{"formula": "a-In-Zn-O (cation ratio In:Zn = 1:2)", "case": "O atom (bonded to 1 In and 3 Zn at 1.94 to 2.11 Å), quenched structure 6, no defects", "xc": "r2SCAN", "remark": "such values missed their lab check; a learned potential made the glass", "C_Q (e²qQ/h) of ¹⁷O [MHz]": 1.67, "asymmetry parameter of the nuclear quadrupole interaction": 0.69}
{"formula": "a-Ga-Zn-O (cation ratio Ga:Zn = 1:1)", "case": "O atom (bonded to 2 Ga and 1 Zn at 1.80 to 1.96 Å), quenched structure 5, no defects", "xc": "HSE06 on r2SCAN geometries", "remark": "such values missed their lab check; a learned potential made the glass", "C_Q (e²qQ/h) of ¹⁷O [MHz]": 5.11}